Within r2SCAN+rVV10, the etch step (*Ge)2(*GeH)Ge(OH) + HCl(g) → (*Ge)2(*GeH)GeCl + H2O(g) (HCl replacing OH) on (OH + H)/Ge(100)-(2×1) (one pair on each dimer, every OH on the same side of the row) (Ge with initial-state bonds to O at 1.80 Å and to Ge at 2.44, 2.45 and 2.52 Å, 1.80 Å bond cleaving, in a 1.28 nm² cell) (remark: a proton is already shared or passed in the adsorbed state) is found to have a vibrational zero-point correction to ΔE_ads of the unreacted molecule of 0.13 eV.

The etch step *GaCl + HCl(g) → *GaCl-Cl + H (on 1 N), where Cl is shared with Ga and Ga (HCl splitting its H-Cl bond) on GaN(0001):Cl (3 Cl per 4 top Ga) (starting geometry around one Ga atom: Ga-N bonds of 1.94, 1.95 and 1.97 Å, Ga-Cl bond of 2.17 Å, in a cell of 1.05 nm²) was studied in r2SCAN+rVV10 (remark: the polar slab has an unscreened field), where its change in zero-point energy on adsorption, before reaction equals 0.03 eV and its zero-point vibrational energy correction to the reaction energy, separated reactants to product equals 0.16 eV.

The reaction O-H* + ZrI4 → O-ZrI3* + HI (first ligand exchange) on hydroxylated HfO2(-111) of the monoclinic phase, with 2.3 terminal and 2.3 bridging OH groups per nm² (in-plane supercell area of 1.31 nm²) was studied in r2SCAN+rVV10 (remark: includes a rearrangement of the surface; other bonds change too; that state lies past the path's highest saddle), where its ΔZPE_ads (pre-reaction state) equals 0.02 eV.

The etch step (*O)SiF3 + SF4(g) → *OSF3 + SiF4(g) (SF4 breaking the last Si-O back bond; once the site has reacted with 1 HF) on hydroxylated α-quartz SiO2(0001) (9.7 geminal silanols/nm²) (simulation cell of 1.44 nm²) was studied in r2SCAN+rVV10, where its vibrational zero-point correction to ΔE_ads of the unreacted molecule equals 0.02 eV and its zero-point contribution to ΔE_rxn from separated reactants to separated products equals 0.00 eV.

The reaction CCTBA → CO* + C11H10Co2O5* (dissociative adsorption) on unpassivated W(110) surface (A = 1.13 nm² per surface cell) was studied in r2SCAN+rVV10 (remark: a bond of the adsorbed molecule has already changed), where its zero-point vibrational contribution to ΔE_ads in the pre-reaction state equals -0.06 eV.

Within r2SCAN+rVV10, the ligand transfer F* + TiCl4 → Cl* + TiFCl3, which hands Cl to a top Zr atom (originally bonded to 5 F and 3 O; already with 2 Cl in place of as many F) on ZrO2(-111) (monoclinic, fluorinated surface, 18.0 F/nm²) (surface area of 1.33 nm² per cell) (remark: other bonds change too; the starting surface has a lower form; the surface is metastable, as it has a lower form) is found to have a change in zero-point energy on adsorption, before reaction of 0.03 eV.

The reaction In(CH3)3(g) → In(CH3)2* + CH3* (dissociative adsorption; In(CH3)2 goes to the P atom and CH3 to the In atom) at two bonded surface atoms (bare In and bare P) on clean InP(110) surface (in-plane supercell area of 1.47 nm²) was studied in r2SCAN+rVV10, where its ΔZPE_ads (pre-reaction state) equals 0.06 eV.

The etch step *TiCl3 + HCl(g) → *TiCl3-Cl + H (on 1 Cl) (HCl splitting its H-Cl bond; once the site has reacted with 3 HCl) on pristine (001) facet of anatase TiO2 (surface area of 1.28 nm² per cell) was studied in r2SCAN+rVV10 (remark: the surface is metastable, as it has a lower form), where its change in zero-point energy on adsorption, before reaction equals 0.07 eV.

Within r2SCAN+rVV10, the reaction AsCl3(g) → AsCl2* + Cl* (dissociative adsorption; AsCl2 goes to the Si rest atom and Cl to the Si adatom) at an adatom and the nearest rest atom (bare Si and bare Si) on bare Si(111)-(2×2) surface with adatoms (A = 1.54 nm² per surface cell) is found to have a zero-point vibrational contribution to ΔE_ads in the pre-reaction state of 0.01 eV and a zero-point vibrational energy (ZPVE) correction to the reaction energy of the product relative to the separated reactants of 0.05 eV.

Within r2SCAN+rVV10, the ligand transfer O* + GeF4 → O-GeF3* + F*, which hands F to a top Zn atom (originally bonded to 3 O) on bare (10-10) surface of wurtzite ZnO (surface area of 1.34 nm² per cell) is found to have a change in zero-point energy on adsorption, before reaction of 0.03 eV and a zero-point vibrational energy correction to the reaction energy, separated reactants to product of 0.01 eV.

The etch step HBr(g) → Br (on 2 La) + H (on 1 O), with the surface's La-O formed (HBr splitting its H-Br bond, starting over La and O) on clean h-La2O3(0001) (surface area of 1.20 nm² per cell) was studied in r2SCAN+rVV10, where its change in zero-point energy on adsorption, before reaction equals 0.04 eV and its zero-point vibrational energy correction to the reaction energy, separated reactants to product equals 0.16 eV.

Within r2SCAN+rVV10, the ligand transfer F* + SiCl4 → Cl* + SiFCl3, which hands Cl to a top Ga atom (originally bonded to 5 F; already with 2 Cl in place of as many F) on GaF3(01-12) at its fivefold site (2.01 nm² cell) is found to have a change in zero-point energy on adsorption, before reaction of 0.02 eV.

Within r2SCAN+rVV10, the reaction O-HfCl3* + H2O → O-HfCl2(OH)* + HCl (co-reactant's ligand exchange; following O-H* + HfCl4 → O-HfCl3* + HCl; the grafted Hf is bonded to one O and one OH of the surface) on OH-terminated amorphous InGaZnO4 (6.9 OH/nm²) (A = 1.16 nm² per surface cell) (remark: one patch of a glass that a learned potential made; other bonds change too; the reference surface relaxed to a lower form) is found to have a zero-point vibrational contribution to ΔE_ads in the pre-reaction state of 0.12 eV and a zero-point vibrational energy (ZPVE) correction to the reaction energy between separated reactants and separated products of -0.03 eV.

Within r2SCAN+rVV10, the etch step (*N)2(*NH)SiCl + HCl(g) → (*N)(*NH)SiCl2 + *NH (HCl breaking the Si-N back bond (to *N)) on Cl/NH-terminated β-Si3N4(0001) (6.0 Cl/nm², 6.0 NH/nm²) (simulation cell of 1.50 nm²) is found to have a vibrational zero-point correction to ΔE_ads of the unreacted molecule of 0.02 eV.

Within r2SCAN+rVV10, the ligand transfer F* + AlCl(CH3)2 → Cl* + AlF(CH3)2, which hands Cl to a top Hf atom (originally bonded to 6 F; already with 1 Cl in place of as many F) on HfF4(100) (1.52 nm² cell) is found to have a change in zero-point energy on adsorption, before reaction of 0.06 eV and a zero-point vibrational energy correction to the overall reaction energy, separated reactants to separated products of 0.00 eV.

Within r2SCAN+rVV10, the ligand transfer O* + GeF4 → O-GeF3* + F*, which hands F to a top Mg atom (originally bonded to 5 O) on clean MgO(100) surface (surface area of 1.41 nm² per cell) is found to have a change in zero-point energy on adsorption, before reaction of 0.05 eV and a zero-point vibrational energy correction to the reaction energy, separated reactants to product of 0.02 eV.

Within r2SCAN+rVV10, the reaction TiCl4 → TiCl3* + Cl* (dissociative adsorption) on unpassivated Ag(111) surface (A = 1.15 nm² per surface cell) is found to have a zero-point vibrational contribution to ΔE_ads in the pre-reaction state of -0.01 eV and a zero-point vibrational energy (ZPVE) correction to the reaction energy of the product relative to the separated reactants of -0.01 eV.

Within r2SCAN+rVV10, the ligand transfer F* + BFCl2 → Cl* + BF2Cl, which hands Cl to a top Li atom (originally bonded to 5 F) on LiF(100) (surface area of 1.18 nm² per cell) is found to have a change in zero-point energy on adsorption, before reaction of 0.01 eV and a zero-point vibrational energy correction to the overall reaction energy, separated reactants to separated products of 0.02 eV.